Calculated properties

formula; case; theory; remark; result
clean p(2×2)-reconstructed Si0.5Ge0.5(100) surface with asymmetric dimers; Cl atom (bonded to Si of the surface) of reacted SiH2Cl2 (split into ClH2Si (on Ge) and Cl (on Si)), surface coverage 0.82 nm⁻²; r2SCAN+rVV10; "one random arrangement of the alloy; other products may be lower"; "r(Cl_ads–Si_surf) 2.09 Å; vertical distance above the highest heavy atom of the adsorbate-free surface 1.5 Å"
Ir(111) slab with a p(2×2) array of O adatoms in threefold fcc positions (¼ monolayer); "Cl atom (bonded to Si; one of 2 alike) of intact adsorbed SiMeCl3, surface coverage 0.98 nm⁻²"; r2SCAN+rVV10; at best metastable, as a reacted form is lower; "Cl–Si bond length 2.04 Å; vertical distance above the highest heavy atom of the adsorbate-free surface 4.6 Å"
dimerized Si(100) (2×1) fully covered by OH/H pairs, one per dimer, with the OH groups in line along one side of the row; Cl atom (bonded to Si of the surface) of reacted PCl3 (split into Cl2P (on Si) and Cl (on Si)), surface coverage 0.85 nm⁻²; r2SCAN+rVV10; "the surface is metastable, as it has a lower form; other products may be lower"; "r(Cl_ads–Si_surf) 2.10 Å; vertical distance above the highest heavy atom of the adsorbate-free surface 0.1 Å"